{"compound": "MgCoRh₂C", "space_group": "P4/mmm", "method": "r²SCAN", "calculated band gap [eV]": 0.00}
{"compound": "La₂ZnAl", "space_group": "Fm3̄m", "method": "r²SCAN", "calculated band gap [eV]": 0.00}
{"compound": "CrCo2Ni", "space_group": "R-3m", "method": "r²SCAN", "calculated band gap [eV]": 0.00}
{"compound": "C₁₄H₁₄CoN₈O₂", "space_group": "P2₁/c", "method": "r2SCAN+rVV10", "calculated band gap [eV]": 1.14}
{"compound": "Cs₂La₂HfSe₆", "space_group": "C2/m", "method": "HSE", "calculated band gap [eV]": 2.66}
{"compound": "ZnSiO₃ (zinc metasilicate)", "space_group": "Ibam", "method": "HSE", "calculated band gap [eV]": 5.71}
{"compound": "Mg6Ni2Ag", "space_group": "Immm", "method": "r²SCAN", "calculated band gap [eV]": 0.00}
{"compound": "Cs2Pd3USe6", "space_group": "Fmmm", "method": "HSE", "calculated band gap [eV]": 1.58}